monoclinic C$_{4}$O$_{6}$ (P2$_{1}$/c) (at 8 GPa) was studied in HSE06+D3(BJ), where its calculated band-gap energy equals 5.21 eV. hexagonal YZrIn (P6$_{3}$/mmc) was studied in MS1, where its D(E) averaged from about 0.2 eV below to about 0.2 eV above E$_{F}$ equals 1.417 states/eV per atom.